TaMoN (P4/nmm), P replacing N, 1 in 8 by LAK (remark: doubtful: it includes the strain energy of another functional's geometry) -> substitution energy 3.39 eV
Zr6CN5 (C2/m) by PET-MAD-S 1.6 (machine-learned potential) -> volume 12.3 Å³ per atom
4H-silicon carbide, neutral missing C atom (site 1 of 2), 32-atom cell, C-rich by PET-MAD-S 1.6 (machine-learned potential) -> defect formation energy 4.52 eV
zinc-blende indium(III) nitride(110) surface, 8.8 Å film by MACE-MPA-0 (machine-learned potential) -> surface energy 1.29 J/m²
W2MoN3 (P-6m2), neutral missing Mo atom, 24-atom cell by LDA -> density of states within about 0.4 eV of the Fermi level 0.442 states/eV per atom
ScInSe3 (P3m1), nanosheet, 1 layer by LDA (remark: doubtful: it includes the strain energy of another functional's geometry) -> energy of formation -1.03 eV per atom
zirconium monocarbide, (001) surface slab, about 9 Å thick, with Ti for the outermost Zr by PBEsol -> density of states within about 0.2 eV of the Fermi level 0.155 states/eV per atom
SnGe11 (P3m1), P replacing Ge (site 10 of 11), 1 in 44 by PBE -> lattice constant a 4.143 Å, lattice constant c 20.20 Å, mean distance from the doped site to its 4 nearest neighbours 2.494 Å, change in volume per atom 0.086 %
Cd2Hg3ZnTe6(010) surface (Cm), 20.2 Å film by LDA -> mean distance to the nearest neighbour 2.698 Å, distance between the film's outermost nuclei 18.55 Å, shortest distance between two atoms 2.582 Å
ZrHfO4 (I-4m2), Al replacing Hf, 1 in 5 by vdW-DF-cx -> computed widest gap near the Fermi level 3.663 eV, computed gap between filled and empty levels 0.051 eV
Sn3Ge5 (P3m1), neutral Sn vacancy (next to 4 Sn), 32-atom cell, Sn-rich by BLYP (remark: doubtful: it includes the strain energy of another functional's geometry) -> defect formation energy -0.55 eV
RuNiSi2(100) surface (P2_1), 4.6 Å film by MACE-MPA-0 (machine-learned potential) -> surface energy 2.13 J/m²
AgAl3(010) surface (C2/m), 5.9 Å film by PBE -> mean distance to the nearest neighbour 2.735 Å, distance between the film's outermost nuclei 4.226 Å, shortest distance between two atoms 2.678 Å
Si3C(11-20) surface (R3m), 6.6 Å film by PBEsol -> mean distance to the nearest neighbour 1.982 Å, distance between the film's outermost nuclei 6.447 Å, shortest distance between two atoms 1.827 Å
Al2HfO5 (Cmcm) by PBE -> mean electron mass 0.45 electron masses
Ta2V(110) surface (I4/mmm), 9.0 Å film by PBEsol -> work function 4.82 eV